Calculated properties

1. orthorhombic copper gallium oxide [Cmc21], +1.6% uniaxial deformation along [001], cell otherwise fixed: rev-vdW-DF2 average distance from each atom to its closest neighbor 1.894 angstrom, shortest Ga nearest-neighbour distance 1.842 angstrom, distance from gallium to the furthest atom in its first coordination sphere 1.996 angstrom
2. wurtzite cadmium sulfide, +3% uniaxial deformation along [11-20], cell otherwise fixed: DFT (PBEsol) average distance from each atom to its closest neighbor 2.540 angstrom, shortest Cd nearest-neighbour distance 2.540 angstrom, distance from cadmium to the furthest atom in its first coordination sphere 2.547 angstrom
3. Ba3ZrTi2O9 [P4/mmm], +1.5% shear strain between [100] and [001]: DFT (PBEsol) average distance from each atom to its closest neighbor 2.152 angstrom, shortest Ti nearest-neighbour distance 1.936 angstrom, distance from titanium to the furthest atom in its first coordination sphere 2.029 angstrom
4. LiNbO3 [R-3], on the lattice of LiAsO3: DFT (PBEsol) average distance from each atom to its closest neighbor 1.871 angstrom, mean Nb-site bond distance (CN = 6) 1.977 angstrom
5. La5YO9 [P3m1], +4.5% shear strain between [0001] and [1-100]: DFT (PBE) average distance from each atom to its closest neighbor 2.391 angstrom, shortest La nearest-neighbour distance 2.339 angstrom, distance from lanthanum to the furthest atom in its first coordination sphere 2.867 angstrom
6. rhombohedral lithium gallium telluride [R-3m], at the lattice parameters of InGaTe2: DFT (PBE) average distance from each atom to its closest neighbor 3.002 angstrom, mean Li-site bond distance (CN = 6) 3.141 angstrom
7. cubic SrF2 [Fm-3m], +2% biaxial strain in the (110) plane, other dimensions held: DFT (PBEsol) average distance from each atom to its closest neighbor 2.519 angstrom, shortest F nearest-neighbour distance 2.519 angstrom, distance from fluorine to the furthest atom in its first coordination sphere 2.542 angstrom
8. cubic VPtSi [F-43m], at the lattice parameters of VCoSi: r2SCAN meta-GGA average distance from each atom to its closest neighbor 2.330 angstrom, mean Pt-site bond distance (CN = 8) 2.330 angstrom